Simulation summary

Calculations on Hf3SbN3 [C2/m] with HSE06 yield a theoretical band gap of 0.00 eV.